SevenNet-l3i5 (machine-learned potential) gives Ca₄PSbO (I4mm, No. 107) a volume of 24.2 Å³ per atom.